Computed values

crystal; space group; system; functional; remark; result
rhombohedral Ti2ZnGa3; R-3m; lattice parameters set to Zr2ZnGa3 values; WC; -; density of states within about 0.2 eV of the Fermi energy 0.679 states/eV per atom
rhombohedral Ta2ZrWC3; R3m; -; r²SCAN; -; density of states within about 0.2 eV of the Fermi energy 0.369 states/eV per atom
tetragonal Sc2NiPd; P4/mmm; -; rMS-RPBEl; doubtful; density of states within about 0.2 eV of the Fermi energy 0.599 states/eV per atom
tetragonal YScCu6; P4/mmm; lattice parameters set to YScZn6 values; revTPSS; -; density of states within about 0.2 eV of the Fermi energy 0.631 states/eV per atom
tetragonal Ca2MgSnN; P4/mmm; -; LDA+SOC; doubtful; density of states within about 0.2 eV of the Fermi energy 0.451 states/eV per atom
orthorhombic Nb2Ru2CN2; Imm2; -; r²SCAN; -; density of states within about 0.2 eV of the Fermi energy 0.437 states/eV per atom
tetragonal YNiP2; I-4m2; -; optB88-vdW; -; "density of states within about 0.2 eV of the Fermi energy 0.328 states/eV per atom; average vF 5.870 10⁵ m/s"
WSi3C4; Amm2; -4.5% biaxial strain in the (001) plane; HSE12s; -; "density of states within about 0.2 eV of the Fermi energy 0.120 states/eV per atom; strain-induced change in total energy 59.86 meV atom⁻¹; avg. in-plane stress (+ = tension) -20.40 GPa"
TiCu2; P4/nmm; -; LDA (VWN); -; density of states within about 0.2 eV of the Fermi energy 0.510 states/eV per atom
Fe7Co; R-3m; -; SCAN+rVV10; -; "density of states within about 0.2 eV of the Fermi energy 0.676 states/eV per atom; spin polarization near the Fermi level -56.50 %; highest spin moment of any atom 2.754 μB"
tetragonal MoIr2Cu; P4/mmm; -; r²SCAN+rVV10; -; "density of states within about 0.2 eV of the Fermi energy 0.833 states/eV per atom; average vF 5.209 10⁵ m/s"
tetragonal Mo4N3; I4/mmm; -; r²SCAN; -; density of states within about 0.2 eV of the Fermi energy 0.906 states/eV per atom
RuPt2Al4; R-3m; -; LDA; -; density of states within about 0.2 eV of the Fermi energy 0.266 states/eV per atom
Sr2PtAl; R3m; +2% uniaxial strain along [11-20]; rev-vdW-DF2; -; "density of states within about 0.2 eV of the Fermi energy 0.810 states/eV per atom; average vF 4.115 10⁵ m/s"
tetragonal Ti2IrSi2; P4/mbm; -; HSE06; -; density of states within about 0.2 eV of the Fermi energy 0.320 states/eV per atom
orthorhombic CaYSn2; Amm2; -; PBEsol; -; "density of states within about 0.2 eV of the Fermi energy 0.628 states/eV per atom; average vF 3.837 10⁵ m/s; VRH shear modulus G 31.16 GPa; E_VRH 78.95 GPa; direction-averaged ωp 3.271 eV; ⟨ρλ⟩ (orientational average) 19.88 10⁻¹⁶ Ω m²"